First-principles data

DyRh4B4 [P42/nmc] | r2SCAN | 298 K rms displacement ⟨u_c²⟩^(1/2) of dysprosium atoms 0.066 Å | rms thermal displacement of Dy atoms normal to the c axis at 298 K 0.079 Å | 298 K rms displacement ⟨u_c²⟩^(1/2) of rhodium atoms 0.067 Å | rms thermal displacement of Rh atoms normal to the c axis at 298 K 0.067 Å | 298 K rms displacement ⟨u_c²⟩^(1/2) of boron atoms 0.085 Å | rms thermal displacement of B atoms normal to the c axis at 298 K 0.082 Å
O₈SrTi₄ [P1̄] | r²SCAN+U | root-mean-square displacement of oxygen atoms along a at 298 K 0.073 Å | O rms displacement from equilibrium along b, ⟨u_b²⟩^(1/2), at 298 K 0.074 Å | 298 K rms displacement ⟨u_c²⟩^(1/2) of oxygen atoms 0.091 Å
FePSe [P2₁/c] | r2SCAN | root-mean-square displacement of selenium atoms along a at 298 K 0.056 Å | Se rms displacement from equilibrium along b, ⟨u_b²⟩^(1/2), at 298 K 0.053 Å | 298 K rms displacement ⟨u_c²⟩^(1/2) of selenium atoms 0.053 Å
La2PN [P2/c] | r2SCAN | root-mean-square displacement of lanthanum atoms along a at 298 K 0.091 Å | La rms displacement from equilibrium along b, ⟨u_b²⟩^(1/2), at 298 K 0.090 Å | 298 K rms displacement ⟨u_c²⟩^(1/2) of lanthanum atoms 0.083 Å | root-mean-square displacement of phosphorus atoms along a at 298 K 0.092 Å | P rms displacement from equilibrium along b, ⟨u_b²⟩^(1/2), at 298 K 0.091 Å | 298 K rms displacement ⟨u_c²⟩^(1/2) of phosphorus atoms 0.089 Å
S₄V₃ [P6₃/m] | r2SCAN | 298 K rms displacement ⟨u_c²⟩^(1/2) of vanadium atoms 0.079 Å | rms thermal displacement of V atoms normal to the c axis at 298 K 0.084 Å | 298 K rms displacement ⟨u_c²⟩^(1/2) of sulfur atoms 0.076 Å | rms thermal displacement of S atoms normal to the c axis at 298 K 0.080 Å
Bi₇F₁₁O₅ [C2] | r2SCAN | root-mean-square displacement of bismuth atoms along a at 298 K 0.089 Å | Bi rms displacement from equilibrium along b, ⟨u_b²⟩^(1/2), at 298 K 0.092 Å | 298 K rms displacement ⟨u_c²⟩^(1/2) of bismuth atoms 0.088 Å | root-mean-square displacement of oxygen atoms along a at 298 K 0.102 Å | O rms displacement from equilibrium along b, ⟨u_b²⟩^(1/2), at 298 K 0.109 Å | 298 K rms displacement ⟨u_c²⟩^(1/2) of oxygen atoms 0.082 Å
Bi₃InSe₆ [R3m] | r²SCAN+rVV10 | 298 K rms displacement ⟨u_c²⟩^(1/2) of bismuth atoms 0.131 Å | rms thermal displacement of Bi atoms normal to the c axis at 298 K 0.101 Å | 298 K rms displacement ⟨u_c²⟩^(1/2) of indium atoms 0.152 Å | rms thermal displacement of In atoms normal to the c axis at 298 K 0.118 Å | 298 K rms displacement ⟨u_c²⟩^(1/2) of selenium atoms 0.118 Å | rms thermal displacement of Se atoms normal to the c axis at 298 K 0.103 Å
ordered BeTe₀.₇₅Se₀.₂₅ [P4̄m2] | r2SCAN | 298 K rms displacement ⟨u_c²⟩^(1/2) of beryllium atoms 0.097 Å | rms thermal displacement of Be atoms normal to the c axis at 298 K 0.098 Å | 298 K rms displacement ⟨u_c²⟩^(1/2) of tellurium atoms 0.080 Å | rms thermal displacement of Te atoms normal to the c axis at 298 K 0.079 Å | 298 K rms displacement ⟨u_c²⟩^(1/2) of selenium atoms 0.080 Å | rms thermal displacement of Se atoms normal to the c axis at 298 K 0.080 Å
CdSnYb [P6̄2m] | r2SCAN | 298 K rms displacement ⟨u_c²⟩^(1/2) of ytterbium atoms 0.101 Å | rms thermal displacement of Yb atoms normal to the c axis at 298 K 0.108 Å | 298 K rms displacement ⟨u_c²⟩^(1/2) of cadmium atoms 0.128 Å | rms thermal displacement of Cd atoms normal to the c axis at 298 K 0.113 Å | 298 K rms displacement ⟨u_c²⟩^(1/2) of tin atoms 0.095 Å | rms thermal displacement of Sn atoms normal to the c axis at 298 K 0.101 Å
DyCuS2 [Pnma] | r2SCAN | root-mean-square displacement of sulfur atoms along a at 298 K 0.093 Å | S rms displacement from equilibrium along b, ⟨u_b²⟩^(1/2), at 298 K 0.090 Å | 298 K rms displacement ⟨u_c²⟩^(1/2) of sulfur atoms 0.094 Å
rhombohedral AlF₃ | r2SCAN | 298 K rms displacement ⟨u_c²⟩^(1/2) of aluminum atoms 0.061 Å | rms thermal displacement of Al atoms normal to the c axis at 298 K 0.063 Å | 298 K rms displacement ⟨u_c²⟩^(1/2) of fluorine atoms 0.088 Å | rms thermal displacement of F atoms normal to the c axis at 298 K 0.086 Å
Be2Ge2AsP3 [C2] | r2SCAN | root-mean-square displacement of beryllium atoms along a at 298 K 0.088 Å | Be rms displacement from equilibrium along b, ⟨u_b²⟩^(1/2), at 298 K 0.087 Å | 298 K rms displacement ⟨u_c²⟩^(1/2) of beryllium atoms 0.087 Å | root-mean-square displacement of germanium atoms along a at 298 K 0.074 Å | Ge rms displacement from equilibrium along b, ⟨u_b²⟩^(1/2), at 298 K 0.074 Å | 298 K rms displacement ⟨u_c²⟩^(1/2) of germanium atoms 0.074 Å